Calculated properties

Q: What does transition-state theory on r2SCAN+rVV10 give for the reaction [C2H5S]* + Hf(NMe2)4 → NMe2* + [C2H5S]Hf(NMe2)3 (Hf(NMe2)4 = tetrakis(dimethylamido)hafnium) at a full inhibitor layer of ethanethiol (bound by EtSH → C2H5S* + ½ H2; 6.1 per nm²) on bare W(110) (1.48 nm² cell, gas at 10 Pa) (remark: not checked against measurements; from a constrained structure, not a true saddle; with estimated vibrations)?
A: The log10 of the first-order pre-exponential factor for reaction of the adsorbed species in s⁻¹ at 250 °C is 8.5 and the base-10 logarithm of the unimolecular rate constant from the adsorbed state in s⁻¹ at 250 °C is -36.5.

Q: What does optB88-vdW//rev-vdW-DF2 give for CH3OH on Ru(0001) in the presence of preadsorbed EtCp (1.3 ligands/nm²) (surface cell area 1.59 nm²) (remark: the same calculation in rev-vdW-DF2 missed its lab check on clean surfaces; the clean surface's cell may differ in width)?
A: The change in E_ads with respect to the pristine surface (positive = less strongly bound) is 0.09 eV.

Q: What does LAK on r2SCAN geometries give for an O atom (bonded to 2 In and 2 Zn; 2.98 Å from the defect) at an O vacancy holding two H (charge 0; as two H on metals; the missing O was bonded to 2 In, 1 Ga and 1 Zn; nearest metals Ga at 1.7 Å, Zn at 2.0 Å, In at 2.2 Å, In at 2.6 Å and Zn at 3.3 Å) in amorphous InGaZnO4 quenched at 3 K/ps (remark: such values missed their lab check; a learned potential made the glass)?
A: The ¹⁷O quadrupole coupling C_Q (eQV_zz/h) is -1.71 MHz.

Q: What does r²SCAN give for an O vacancy (charge +1; the missing O was bonded to 3 Ga; nearest metals Ga at 1.7 Å, Ga at 1.7 Å, Ga at 2.5 Å, Ga at 3.1 Å and Ga at 3.1 Å) in amorphous Ga2O3 (remark: not checked against measurements; a learned potential made the glass; this form is never the stable one in HSE06)?
A: The standard deviation of the full EPR spectrum due to In, Ga and H hyperfine splittings is 90.1 mT, the second-moment width √M2 of the full In, Ga and H ESR hyperfine envelope omitting the nucleus with the largest share of M2 is 33.3 mT and the normalized participation ratio of the spin density (~180-atom cell) is 0.038.

Task: estimate the r2SCAN+rVV10 result for polar o-phase HfO2 with Zr replacing 75% of the cations plane by plane, in adjacent cation planes normal to its a axis (stress-free conditions, Zr24Hf8O64 computational cell, 32 formula units reversing polarization by the lowest-barrier unconstrained path located).
Answer: transition-state cell volume normalized per cation site 33.78 Å3 and calculated Eg (at the transition state) 4.70 eV

Task: estimate the B2GP-PLYP-D3(BJ)//ωB97X-D3(BJ) result for the gas-phase dissociative ionization e⁻ + SnFBr → SnBr⁺ + F + 2 e⁻ (remark: not checked against measurements).
Answer: thermodynamic threshold energy at 0 K 12.06 eV

Q: What does rev-vdW-DF2//r2SCAN+rVV10 give for the reaction N-H* + MoOF4 → N-MoOF3* + HF at a full inhibitor layer of acetylacetone (enol) (bound by Hacac + NH2* → C5H7O2* + NH3; 3.4 per nm²) on amorphous Si3N4 with 4.3×10¹⁴ cm⁻² NH2 and 4.3×10¹⁴ cm⁻² NH (1.16 nm² supercell) (remark: not checked against measurements; from a constrained structure, not a true saddle; its edge-sharing tetrahedra may be unusually reactive; one patch of a glass that a learned potential made; the slab has a lower form)?
A: The apparent barrier (transition state vs. separated reactants) is 0.83 eV, the activation barrier relative to the adsorbed state is 1.95 eV and the inhibitor-induced shift in transition-state energy (inhibited minus uninhibited surface, each at its best site) is 1.42 eV.

Task: estimate the r²SCAN result for monoclinic (P21/c) HfO2 with Sr on 3.12% of the cation sites and compensating vacancies on 1.56% of the O sites (clamped to the polar phase's (111) plane at -2% biaxial strain, in its own lowest orientation, one quasi-random Hf31SrO63 cell) (remark: not checked against measurements; the monoclinic phase is strongly distorted).
Answer: εr^S (static, mean) 21.3, out-of-plane static dielectric constant at constant strain, long axis about 55° and twofold axis about 55° off the film normal, the normal lying in its acute angle 20.9, one third of the trace of the optical dielectric tensor 4.49, minimum principal value of the static relative permittivity tensor at fixed strain 15.3, ε2^S (static, ε1^S ≤ ε2^S ≤ ε3^S, principal values) 21.0 and highest principal static relative permittivity at constant strain 27.5

Task: estimate the r²SCAN result for a lithium interstitial in silicon (Si) (ground-state structure at each charge state q).
Answer: isotropic elastic dipole in charge state +1 with the Fermi level at the VBM (positive for lattice expansion) 3.9 eV

Task: estimate the r2SCAN-D4//ωB97X-D3(BJ) result for the gas-phase ion-pair formation e⁻ + Mo(NMe2)2 → Mo(NMe2)⁺ + NMe2⁻ + e⁻ (remark: not checked against measurements).
Answer: thermodynamic threshold energy at 0 K 8.69 eV

Q: What does r2SCAN+rVV10 give for ZrCl4 on clean CoSi2(111) with a Si-Co-Si trilayer termination (not dissociated, surface concentration 0.91E14 cm-2) (remark: at best metastable, as a reacted form is lower in r2SCAN+rVV10)?
A: The energy cost of deforming the surface to its adsorbed geometry is 0.23 eV, the adsorbate distortion energy is 2.00 eV, the interaction energy between the deformed adsorbate and the deformed surface is -3.49 eV, the non-local van der Waals contribution to the adsorption energy is -0.59 eV, the ZPE change on adsorption is 0.01 eV and the largest harmonic wavenumber of the adsorbed species is 393 cm-1.

Task: estimate the HISS result for a hafnium-site vacancy in monoclinic hafnium oxide [No. 14] (μ_tot(q = -2) = 0 μB, μ_tot(q = -3) = 1 μB, q = -3 in a metastable atomic configuration) (remark: one charge is never the lowest (negative U)).
Answer: ΔQ in the one-dimensional configuration coordinate diagram (-2/-3) 6.61 amu^½ Å and largest atomic displacement between the -2 and -3 charge states 0.83 Å

Q: What does ωB97X-D3(BJ) give for gaseous BH2Br (name: bromoborane)?
A: The boron–hydrogen distance (centre to ligand) is 1.188 Å, the B-Br internuclear distance is 1.895 Å, the θ_Br-B-H is 118 deg and the ∠H–B–H is 124 deg.

Q: What does r²SCAN give for wurtzite AlN co-doped with Zn (16.7% of cation sites) and Ta (8.33% of cation sites) (fully relaxed, one Al36Zn8Ta4N48 SQS, lowest unconstrained polarization switching pathway found for 48 f.u.) (remark: not checked against measurements)?
A: The polarization reversal barrier is 78.7 meV per formula unit.

Q: What does r2SCAN+rVV10 give for a shorted capacitor of wurtzite AlN (0001) between Rh(001) electrodes (8 cation planes thick, fcc Rh strained to fit the film, abrupt single-domain model, planes counted from the interface that the polarization points away from) (remark: not checked against measurements)?
A: The average Bader charge of the cations in cation plane 1 is 2.39 e, the average Bader charge of the cations in cation plane 2 is 2.40 e, the average Bader charge of the cations in cation plane 3 is 2.40 e, the average Bader charge of the cations in cation plane 4 is 2.40 e, the average Bader charge of the cations in cation plane 5 is 2.40 e and the average Bader charge of the cations in cation plane 6 is 2.40 e.

Task: estimate the PBEsol + Boltzmann transport with a constant mean free path result for Ag4Sc [No. 87] (structure optimized with r2SCAN) (remark: the same calculation in r2SCAN missed its lab check; a component's sign depends on the scattering that is assumed).
Answer: 295 K ordinary Hall coeff. (low field, B along a, − for electrons, + for holes) 3.29 ×10⁻¹⁰ m³/C, 295 K low-field ordinary Hall coefficient (B along c, electrons negative, holes positive) 1.34 ×10⁻¹⁰ m³/C and orientation-averaged normal Hall coefficient at 295 K (low field, negative for n-type conduction) 2.64 ×10⁻¹⁰ m³/C

Task: estimate the r2SCAN-D4/SMD//B3LYP-D4 result for the aqueous cleavage of the Hf-O bond of Hf(OH)3-OZr(OH)3 (a cluster model of doped or mixed HfO2) by HF with H3O⁺ (pathway via initial coordination of the entering group to the metal, an alternative to the lowest one located, 3 additional explicit waters, preassembled etchant at 1 mol/L) (remark: this method missed its lab check; the metal has fewer neighbors than in many solids, so may react far more easily than its film; the metal may hold too few waters; ωB97M-V's barriers on metals are below measured ones; forms with a further bridge, which can be much lower, were left out).
Answer: free energy of activation ΔG_act (25 °C, max. rise from reactants or any prior minimum) 70.8 kJ/mol

Task: estimate the GGA-PBEsol result for orthorhombic Pca2_1 HfO2 with La and Ce on 6.25% and 3.12% of the cation sites and compensating V_O on 1.56% of the O sites (zero stress, single Hf29La2CeO63 SQS, homogeneous polarization switching via the tetragonal phase) (remark: the same calculation in r2SCAN+rVV10 missed its lab check; the tetragonal structure is distorted; real films switch at far lower fields).
Answer: intrinsic switching field from the maximum slope of the energy path, forward 21.0 MV/cm and backward intrinsic coercive field (maximum-slope estimate from the switching path) 8.7 MV/cm

Q: What does PBEsol on HSE06 geometries give for the model's 3 O atoms bonded to one Al, one Ga and one In in the amorphous InGaZnO4 in a stack of amorphous Al2O3/amorphous InGaZnO4 heterostructure (remark: atoms' shifts narrowly missed their lab check; one small model of the interface)?
A: The mean initial-state O 1s BE shift vs. the mean line inside the a-InGaZnO4 is -0.52 eV, the minimum initial-state ΔBE(O 1s) vs. mean line in the a-InGaZnO4 interior is -0.62 eV and the maximum initial-state O 1s core-level shift relative to the mean line inside the amorphous InGaZnO4 is -0.46 eV.

Q: What does r²SCAN give for the Al_Ni substitution at the CSL Σ7 (321)[-111] symmetric tilt boundary in NiAl (CsCl structure) (substituting on the most compressed Ni site, one antisite atom per 0.92 nm²) (remark: not checked against measurements)?
A: The segregation energy from substitutional solution in the NiAl bulk (negative when the solute is bound) is 0.15 eV.

Q: What does rev-vdW-DF2 give for the reaction SiF3I* → SiF3* + I* on Si-terminated hexagonal MoSi2(10-11) (remark: not checked against measurements; the surface itself rearranges)?
A: The reaction energy at infinite separation of the adsorbed species is -1.21 eV.

Task: estimate the HSE result for an oxygen–vacancy defect pair (O(As)–V(Ga)) in gallium arsenide (GaAs) (charge 0, spin 1, about Cs symmetry, nucleus: As with 4 Ga at 2.45 to 2.48 Å, 4.11 Å from the atom with the most spin, mean of 2 alike) (remark: the isotropic part lacks core polarization; in a test radical the isotropic part was over 25% off the all-electron value).
Answer: isotropic hyperfine coupling to arsenic-75 8.18 MHz and ⁷⁵As anisotropic hyperfine constant b (A∥ = a + 2b) 8.50 MHz

Q: What does HSE give for a-In-Ga-O (In:Ga = 3:1) containing an F_i defect (mean over 3 sites with 1 In + 1 Ga around the defect's anion, Fermi level at the conduction band minimum, against ½F2) (remark: a learned potential made the glass; not checked against measurements)?
A: The defect formation energy, q = -1 is -2.58 eV.

Q: What does r²SCAN give for polar orthorhombic (Pca21) ZrO2 with Y on 12.5% of the cation sites and compensating vacancies on 3.12% of the O sites, with the dopants clustered on neighbouring sites (stress-free, Zr28Y4O62 cell) (remark: not checked against measurements; the polar phase is strongly distorted)?
A: The BH is 200 GPa and the G_VRH is 87 GPa.

Task: estimate the optB88-vdW//r2SCAN+rVV10 result for the reaction MoOF5* + H2 → MoHOF4* + HF on amorphous Al2O3 with 7.2 OH per nm², carrying the product of MoF6 → MoF5* + F* (with one of the surface's O pulled off it and onto the Mo in the product's settled form, so that the unit has no bond to the surface) (1.11 nm² supercell) (remark: not checked against measurements; one patch of a glass that a learned potential made; the precursor's own reaction is doubtful; the slab has a lower form).
Answer: activation barrier relative to the adsorbed state 1.72 eV, apparent barrier (transition state vs. separated reactants) 1.60 eV, adsorbed-product state energy with respect to the isolated reactants 0.62 eV, reaction energy to the fully separated products, referenced to the separated reactants 1.19 eV and by-product desorption energy 0.58 eV

Task: estimate the ωB97M-V//r2SCAN+rVV10 result for the reaction HfH4* → Hf vacancy + HfH4(g) at a top Hf atom (originally bonded to 6 F) on HfF4 surface with (100) orientation (1.52 nm² surface cell) (remark: not checked against measurements).
Answer: desorption energy of the volatile etch product 4.13 eV

Task: estimate the r2SCAN+rVV10 result for rocksalt Al0.75Sc0.25N co-doped with 2.08% Mg on the cation sublattice and 2.08% O on the anion sublattice (zero external stress, random alloy modelled by one Al35Sc12MgN47O SQS).
Answer: Q_Bader(Al), mean 2.53 e, Q_Bader(Sc), mean 1.90 e, Q_Bader(Mg), mean 1.72 e, Q_Bader(N), mean -2.37 e and Q_Bader(O), mean -1.60 e

Q: What does LC-ωPBE-D3(BJ)/SMD//B3LYP-D4 with no outer waters give for the aqueous-phase substitution reaction [VO2(H2O)4]⁺ + HF → [VOF(OH)(H2O)3]⁺ + H2O (remark: not checked against measurements, and ωB97M-V/SMD's mean absolute error on binding constants is 8.1 log units)?
A: The decimal logarithm of the equilibrium constant K at 25 °C is 4.8.

Task: estimate the RPBE at r2SCAN's lattice result for a nitrogen interstitial in 4H-silicon carbide (4H polytype, charge 0, Cs symmetry, local vibrational mode: the highest of 4, mainly a stretch of C-N).
Answer: harmonic wavenumber ν̃ 1312 cm-1

Q: What does HSE06 on r2SCAN geometries give for substitutional Ge on the Ga site at a pure-screw threading dislocation (b = c) in gallium nitride (GaN) [No. 186] (screw dislocation, b = [0001], line parallel to b, lowest-energy core configuration found, 1 defect per 10.4 Å of dislocation length) (remark: the same calculation in r2SCAN missed its lab check in Si)?
A: The segregation energy to the dislocation with EF at VBM + 1.36 eV, sign chosen so that positive means attraction is 0.80 eV and the segregation energy to the dislocation with EF at VBM + 3.07 eV, sign chosen so that positive means attraction is 1.33 eV.

Task: estimate the HSE06 ΔSCF on r2SCAN geometries result for an In atom (neighbours O at 2.09, 2.10, 2.12, 2.15, 2.25 and 2.53 Å; nearest metal Ga at 3.08 Å) in In-Ga-Zn oxide (amorphous, 2:1:1 metal atomic ratio) (quenched sample no. 2, free of defects) (remark: not checked against measurements; a learned potential made the glass).
Answer: In 3d BE shift vs. mean In BE of the defect-free film 0.04 eV

Task: estimate the r2SCAN+rVV10 result for the reaction F(g) → F(surface) on iridium (111) surface, bare before adsorption, with 5.2 × 10¹⁴ F atoms/cm² adsorbed (0.76 nm² surface cell) (remark: this method missed its lab check).
Answer: cumulative average reaction energy up to this coverage, starting from zero -3.50 eV